Computed values

- bare (100) face of TiN, reaction [C2H3O2]* + Mo(PhEt)2 → [C2H3O2]Mo(PhEt)* + PhEt (Mo(PhEt)2 = bis(ethylbenzene)molybdenum) at a full inhibitor layer of acetic acid (bound by AcOH → C2H3O2* + ½ H2; 5.6 per nm²), less one molecule per cell,, 1.78 nm² of surface per supercell: r²SCAN+rVV10 (remark: not checked against measurements) reaction energy (from the separated reactants to the adsorbed products) -1.20 eV, reaction energy (from the separated reactants to the separated products) -0.79 eV
- reaction cyclo[CH2CHCHCHCHCH]* → C6H6* + H* on Si-terminated TiSi(210) (axes b < c < a): optB88-vdW//rev-vdW-DF2 (remark: not checked against measurements) reaction energy (each species adsorbed separately) -0.59 eV
- bare Cu(111) surface, reaction SiH2I2 → SiH2I* + I* at a full inhibitor layer of butanethiol (bound by BuSH → C4H9S* + ½ H2; 6.1 per nm²), 1.48 nm² of surface per supercell: r²SCAN+rVV10 (remark: not checked against measurements; other bonds change too; the inhibitors move aside, over an unknown barrier) reaction energy (from the separated reactants to the adsorbed products) 1.69 eV
- bond-switching model of amorphous SiO2 at normal density, reaction Si-O + H2O → Si-OH + H-O of one molecule with one Si-O bond, for one representative 1.61 Å Si–O bond, attacked Si coordinated by 4 O, leaving O by 2 Si, Si–O–Si angle 166°: r²SCAN on r²SCAN+rVV10 geometries (remark: the same calculation in r2SCAN+rVV10 missed its lab check on reaction energies; the glass is a bond-switching model; other bonds change too; the attacked bond doesn't fully break) reaction energy (from the free gas and the empty glass, negative if favourable) 0.58 eV
- H2* → 2 H* on CO-precovered Mo(110) (12.5 CO/nm²), slab area 1.12 × 10⁻¹⁴ cm² per cell: r²SCAN+rVV10//rev-vdW-DF2 (remark: not checked against measurements) reaction energy (each species adsorbed separately) -0.45 eV
- bond-breaking step that turns adsorbed CH3N(CH3)CH2CHN(CH3)CH3 into adsorbed CH3N(CH3)CH2CN(CH3)CH3 plus hydrogen adatom on Al/Ni-terminated NiAl(110): r²SCAN+rVV10//rev-vdW-DF2 (remark: not checked against measurements) reaction energy (each species adsorbed separately) 0.17 eV
- conversion of the adsorbates Al(N(CH3)2)2 and CuI into the adsorbates Al(N(CH3)2)2I and Cu on θ-CuAl2(001) terminated by aluminum: RPBE//rev-vdW-DF2 (remark: this method puts whole depositions too far uphill; the surface itself rearranges) reaction energy (each species adsorbed separately) 0.12 eV
- pristine C54-TiSi2(001), reaction Ru(dmbd)(CO)3 → Ru(dmbd)(CO)2* + CO* (Ru(dmbd)(CO)3 = tricarbonyl(2,3-dimethylbutadiene)ruthenium), 1.57 nm² of surface per supercell: rev-vdW-DF2//r²SCAN+rVV10 (remark: not checked against measurements; other bonds change too; the slab has a lower form) reaction energy (from the separated reactants to the adsorbed products) -2.98 eV
- CO2(ads) → CO(ads) + O(ads) on Ir(111) at an O precoverage of 5.8 nm⁻², slab area 1.03 × 10⁻¹⁴ cm² per cell: RPBE//rev-vdW-DF2 (remark: not checked against measurements) reaction energy (each species adsorbed separately) 0.21 eV
- loss of one Br atom from adsorbed SiBrI to the surface, forming SiI* and Br*, on Si-terminated MoSi2(112) in the tetragonal phase: r²SCAN+rVV10//rev-vdW-DF2 (remark: not checked against measurements; the surface itself rearranges) reaction energy (each species adsorbed separately) -0.37 eV
- loss of H from the side group of cyclo[C(CH(CH3)2)CHCC(CH3)(O)CHCH]* to the surface, giving cyclo[C(CH(CH2)(CH3))CHCC(CH3)(O)CHCH]* + H*, on Ru(10-15): r²SCAN+rVV10//rev-vdW-DF2 (remark: not checked against measurements) reaction energy (each species adsorbed separately) -0.42 eV
- amorphous Al2O3 with 7.2 OH per 100 Å² of surface, reaction O-[C4H12NSi]* + AlMe2(OiPr) → O-AlMe(OiPr)* + [C4H12NSi]Me (AlMe2(OiPr) = isopropoxodimethylaluminium) at a full inhibitor layer of bis(dimethylamino)dimethylsilane (bound by SiMe2(NMe2)2 + H* → SiC4H12N* + C2H7N; 1.8 per nm²), less one molecule per cell,, 1.11 nm² of surface per supercell: HSE06-D3(BJ)//r²SCAN+rVV10 (remark: not checked against measurements; one patch of a glass that a learned potential made; other bonds change too; the slab has a lower form) reaction energy (from the separated reactants to the adsorbed products) -2.05 eV, reaction energy (from the separated reactants to the separated products) -1.03 eV
- SiHI2* → SiI2* + H* on the Si-terminated TaSi2(10-12) surface: rev-vdW-DF2 (remark: not checked against measurements) reaction energy (each species adsorbed separately) -0.12 eV
- clean GaAs(110), reaction Sb (adatom) + As (top layer) → Sb (top layer) + As (adatom) (an adatom's exchange into the top layer), 1.35 nm² cell: RPBE//r²SCAN+rVV10 (remark: not checked against measurements) reaction energy 0.52 eV
- CNC(CH3)(O)NC* → CNC(CH3)NC* + O* on Ni(111): RPBE//rev-vdW-DF2 (remark: not checked against measurements) reaction energy (each species adsorbed separately) -1.51 eV
- Al(CH3)2BrCl* + TiBr3* ⟶ Ti(CH3)Br3* + Al(CH3)BrCl* step at the Al-terminated γ-TiAl (110) slab: RPBE//rev-vdW-DF2 (remark: this method puts whole depositions too far uphill; may include the slab's own magnetism) reaction energy (each species adsorbed separately) -0.15 eV